Calculated properties

r2SCAN with HSE06 band edges run on DyBi2O4I in P4/mmm, Bi vacancy (remark: further charges may be stable; 4f levels left out) finished: transition level above valence band (+1/-2) = 0.50 eV, transition level below conduction band (+1/-2) = 1.67 eV, transition level above valence band (-2/-3) = 0.52 eV, transition level below conduction band (-2/-3) = 1.65 eV